Computed values

Within RPBE, S at the Σ9 (114)[1-10] symmetric tilt grain boundary in bcc Mo (one solute atom per 0.84 nm²) (remark: the same calculation in r2SCAN missed its lab check) is found to have a ΔE_seg for the most stable segregation site, bulk Mo substitutional reference (negative = attractive) of -2.55 eV. Within r²SCAN, an O atom (neighbours Ga at 1.84 Å (which has 3 O), Zn at 1.91 Å (4 O), Zn at 1.92 Å (4 O); 3.19 Å from the defect) at an O vacancy (charge +1; the missing O was bonded to 1 In and 2 Ga; nearest metals Ga at 1.7 Å, In at 2.7 Å, Ga at 2.9 Å, Ga at 3.0 Å and Zn at 3.1 Å) in amorphous indium gallium zinc oxide with an atomic ratio of In:Ga:Zn = 1:2:1 (remark: a learned potential made the glass; this form is never the stable one in HSE06) is found to have an integrated s spin density within the atom's PAW sphere of 0.005 electrons and an on-site p spin magnetisation within the PAW radius of 0.048 electrons. Within r²SCAN, an O atom (bonded to 1 In, 1 Ga and 1 Zn; 2.84 Å from the defect) at an O vacancy (charge 0; the missing O was bonded to 1 In, 1 Ga and 1 Zn; nearest metals Ga at 1.5 Å, In at 1.7 Å, Zn at 2.0 Å, Ga at 3.1 Å and Zn at 3.5 Å) in amorphous indium gallium zinc oxide with an atomic ratio of In:Ga:Zn = 2:1:1 (remark: not checked against measurements; a learned potential made the glass; with the core hole its sign may differ) is found to have an O 1s XPS binding energy shift (initial-state approximation) referenced to the mean of all O sites in the defect-free film of 0.33 eV and a ΔEB(O 1s, initial state) with respect to the same site in the defect-free cell of 0.13 eV. an isolated pair of neutral O and Ru atoms (lowest electronic state found, spin-unrestricted) was studied in scalar-relativistic r2SCAN, where its S² expectation value at an internuclear distance of 1 Å equals 0.00, its S² expectation value at an internuclear distance of 1.1 Å equals 0.00, its S² expectation value at an internuclear distance of 1.2 Å equals 0.00, its S² expectation value at an internuclear distance of 1.3 Å equals 2.00, its S² expectation value at an internuclear distance of 1.4 Å equals 2.00 and its S² expectation value at an internuclear distance of 1.5 Å equals 6.01. Within scalar-relativistic PBE0, the Cl–Pt pair (neutral atoms, isolated) (lowest electronic state found, head-on collision, by centre-of-mass energy) (remark: not checked against measurements) is found to have an apsis of the collision at 300 eV of 0.836 Å, an apsis of the collision at 1000 eV of 0.603 Å and an apsis of the collision at 3000 eV of 0.4253 Å. Within B2GP-PLYP-D3(BJ)//ωB97X-D3(BJ), the gas-phase dissociative electron attachment e⁻ + MoCl3(NCMe) → MoCl2(NCMe) + Cl⁻ (NCMe: acetonitrile) (remark: not checked against measurements) is found to have a thermochemical onset at 0 K of -0.56 eV. the gas-phase reaction ZrCp(NMe2)3 → ZrCp(NMe2)2 + NMe2 was studied in PBE0-D3(BJ), where its Zr-N internuclear distance to the outgoing ligand in the undissociated reactant equals 2.066 Å, its total bond order to the leaving ligand (Wiberg-Mayer analysis) equals 0.90, its relaxed force constant (1/compliance constant) of the scissile bond equals 258 N/m, its q_Bader(LG), reactant (LG = leaving group) equals -0.60 e and its unrelaxed electronic dissociation energy equals 369 kJ mol⁻¹. The Ga_Si–Zn_Si pair in Si-I (charge 0, spin 1/2, about Cs symmetry, nucleus: Ga with 3 Si at 2.36 to 2.38 Å, part of the defect, 4.12 Å from the atom with the most spin) was studied in DD-PBE0 on HSE06 geometries (remark: probably depends on the cell's size; the isotropic part lacks core polarization), where its A_iso(⁶⁹Ga) equals -13.8 MHz and its anisotropic part (A∥ − a_iso)/2 of the ⁶⁹Ga hyperfine interaction equals 6.64 MHz. single Sr atom on free-standing monolayer 1H-WS2 with a single W vacancy (where it lands, in a periodic sheet of 80 atoms) was studied in HSE06+rVV10 on r2SCAN+rVV10 geometries, where its highest occupied molecular orbital (HOMO) energy with respect to the vacuum on the atom's side of the sheet equals -4.52 eV and its lowest unoccupied eigenvalue aligned to the electrostatic vacuum potential on the atom's side equals -3.75 eV. Within r2SCAN+rVV10, wurtzite GaN with 12.5% Li and 25% Si on the cation sublattice (stress-free, one quasi-random Ga30Si12Li6N48 cell) is found to have an ECN of Ga of 3.8, a mean bond length at Ga sites of 1.927 Å, an ECN of Li of 3.9, a mean bond length at Li sites of 1.981 Å, an ECN of Si of 3.8 and a mean bond length at Si sites of 1.769 Å. A Fe_Ga center in ZnInGaO4 (R3m) (ordered model, charge +1, 4 unpaired electrons) was studied in r²SCAN, where its Fe off-site displacement Δr equals 0.01 Å. Within CCSD(T) with measured sublimation enthalpies and rev-vdW-DF2's formation energy of the solid, the reaction 5 Al(CH3CH(CH2)CH3)3(g) + TiCpCl3(g) → Al3Ti(s) + AlCp(g) + AlCl3(g) + 15 CH3C(CH2)CH3(g) + 15/2 H2(g) is found to have a reaction enthalpy at 298 K of 10.03 eV. Within LDA, a 5-layer stack of WS2 in AbA BcB CbC BaB AbA stacking (sites lettered from the bottom, anions in capitals) (remark: not checked against measurements) is found to have a ⟨φ⟩_2 − ⟨φ⟩_1 (layer averages of the electrostatic potential at the atoms, numbered from the lowest layer) of -67.0 mV, a ⟨φ⟩_3 − ⟨φ⟩_2 (layer averages of the electrostatic potential at the atoms, numbered from the lowest layer) of -0.9 mV, a ⟨φ⟩_4 − ⟨φ⟩_3 (layer averages of the electrostatic potential at the atoms, numbered from the lowest layer) of -78.1 mV and a ⟨φ⟩_5 − ⟨φ⟩_4 (layer averages of the electrostatic potential at the atoms, numbered from the lowest layer) of -13.0 mV. Within PBEsol, KZrS2 (R-3m) (r2SCAN structure) (remark: the lattice has imaginary phonons at 295 K in one or more functionals) is found to have a Sharvin conductance per unit area through the (0001) plane of 0.121 ×10¹⁵ S/m², a Sharvin conductance per unit area through the (10-10) plane of 0.475 ×10¹⁵ S/m², a Sharvin conductance per unit area through the (11-20) plane of 0.470 ×10¹⁵ S/m² and a Sharvin conductance per unit area through the (10-11) plane of 0.470 ×10¹⁵ S/m². Within r2SCAN+rVV10, initially clean monoclinic ZrO2(-111) with 1.5 O per nm² each replaced by 2 Cl (1.33 nm² cell) is found to have a nbb,broken per simulation cell of 0.0. The reaction Si-O + H2O → Si-OH + H-O of one molecule with one Si-O bond in amorphous SiOₓ with x = 1.5 (modelled as Si44O66) (at one 1.63 Å bond picked as typical, with the attacked Si bonded to 4 O, and the leaving O to 2 Si at an angle of 156° to the bond) was studied in r2SCAN on r2SCAN+rVV10 geometries (remark: the same calculation in r2SCAN+rVV10 missed its lab check on reaction energies; the glass is a bond-switching model), where its reaction energy relative to the gas-phase molecule and the pristine glass (negative = exothermic) equals 0.60 eV.